{"compound": "Zr4CuC2N", "space_group": "R-3m, No. 166", "system": "(11-20) slab, thickness t = 8.2 Å", "method": "HISS", "calculated band gap [eV]": 0.00}
{"compound": "Ba2Zn3Ga4Sn", "space_group": "P-4m2", "system": "neutral Ga vacancy (site 1 of 3), 30-atom cell", "method": "GGA-PBEsol", "D(E) averaged from about 0.4 eV below to about 0.4 eV above E_F [states/eV per atom]": 0.370}
{"compound": "Cd3S2Se", "space_group": "P63mc, No. 186", "system": "(10-10) slab, thickness t = 3.6 Å", "method": "HLE16", "ionization potential [eV]": 7.00}
{"compound": "NiZnAs", "space_group": "P4/nmm", "system": "(001) surface, 22.1 Å film", "method": "GGA-PBEsol", "surface energy σ [J/m²]": 1.00}
{"compound": "zirconium monochloride", "system": "neutral Vac_{Cl} in a sheet, 36-atom cell, Zr-rich growth conditions", "method": "SevenNet-l3i5 (machine-learned potential)", "formation enthalpy [eV]": 0.35}
{"compound": "Hf2Se3", "space_group": "C2/c", "method": "r²SCAN", "lattice parameter a [Å]": 6.514, "lattice parameter b [Å]": 11.28, "c [Å]": 6.465, "ρ_calc [g/cc]": 8.815, "average nearest-neighbor distance [Å]": 2.644, "conventional unit-cell parameter β [degrees]": 109.6}
{"compound": "Ni3Si4", "space_group": "C2/m, No. 12", "system": "(010) slab, thickness t = 7.2 Å", "method": "r²SCAN", "average nearest-neighbor distance [Å]": 2.282, "z_max − z_min of the slab's atomic positions [Å]": 5.441, "closest atom–atom distance [Å]": 2.272}
{"compound": "MgIr8", "system": "(110) surface slab, approximately 12 Å thick, {100} in cubic notation, with cobalt replacing the outermost iridium", "method": "HISS", "total magnetic moment per atom [μ_B/atom]": 1.09}
{"compound": "Rh3NiZn4", "space_group": "P4/mmm, No. 123", "system": "Ga_{Zn} (14-fold site), Ga doping level: 25%", "method": "vdW-DF3-opt1", "D(E) averaged from about 0.4 eV below to about 0.4 eV above E_F [states/eV per atom]": 0.482}
{"compound": "Ta4Nb2TiC7", "space_group": "Cm, No. 8", "system": "neutral Vac_{Nb} (site 1 of 2), 42-atom supercell", "method": "HISS", "D(E) averaged from about 0.4 eV below to about 0.4 eV above E_F [states/eV per atom]": 0.212}
{"compound": "K2VBr6", "space_group": "C2/m, No. 12", "system": "(001) slab, thickness t = 17.8 Å", "method": "GGA-PBEsol", "calculated band gap [eV]": 0.00}
{"compound": "YNi3Ga2", "space_group": "P6/mmm, No. 191", "method": "GGA-PBEsol", "D(E) averaged from about 0.4 eV below to about 0.4 eV above E_F [states/eV per atom]": 0.552}